Crystal; Space group; Functional; Result
WNiPt14; P4/mmm; r2SCAN; "shortest Ni–Pt distance 2.72 Å; dNN(Pt–Pt) 2.72 Å; shortest W–Pt distance 2.72 Å"
YFeRuB2; I-4m2; r2SCAN; "abs(CQ) for Ru 51.2 MHz; highest NQR transition frequency for Ru 15.4 MHz; EFG tensor eigenvalue Vzz for B 0.94 ×10²¹ V/m²; η of the EFG at B 0.37; abs(CQ) for B 0.924 MHz; highest NQR transition frequency for B 0.473 MHz"
RaAg2GeSe4; I222; r2SCAN+rVV10; electron band mass 0.42 m0
TlHg2InF8; P-1; r2SCAN; "hole effective mass along a 0.98 m0; mh* (3° from c) 7.9 m0"
GaHfTe; P4/nmm; r2SCAN; DOS(EF) 0.43 per eV per atom
ZnPdF4; C2/c; r2SCAN; "mean atoms-in-molecules (AIM) charge on Zn 1.53 e; mean atoms-in-molecules (AIM) charge on Pd 1.34 e; mean atoms-in-molecules (AIM) charge on F -0.72 e"
Ag4Zn; R-3m; r2SCAN; "σ_abs/V for a small spherical nanoparticle in water at λ = 400–700 nm 26 μm²/μm³; σ_abs/V for a small spherical nanoparticle in water at λ = 700–1350 nm 1.2 μm²/μm³"
anti-Ruddlesden-Popper Ca4Sb2O; I4/mmm; r2SCAN+rVV10; electron band mass 0.26 m0
Cs2Ag2BaCl6; C2/m; r2SCAN+rVV10; "Cl 3p electron count per atom (filled states) 5.7; occupied Cl 3p band centre relative to the VBM -1.98 eV"
IrPtB; P2_1/m; r2SCAN; "average Bader volume of Ir 16.2 Å³; average Bader volume of Pt 16.4 Å³; average Bader volume of B 5.7 Å³"
Ni6GaAs; P4/mmm; r2SCAN; "As 4s electron count per atom (filled states) 1.7; centre of gravity of the occupied As 4s states with respect to the Fermi energy -12.62 eV; As 4p electron count per atom (filled states) 3.6; centre of gravity of the occupied As 4p states with respect to the Fermi energy -5.82 eV"
La2CoIr3Si4; P-4m2; r2SCAN; "Ir 5d electron count per atom (filled states) 8.1; centre of gravity of the occupied Ir 5d states with respect to the Fermi energy -3.24 eV; Si 3p electron count per atom (filled states) 2.8; centre of gravity of the occupied Si 3p states with respect to the Fermi energy -3.84 eV"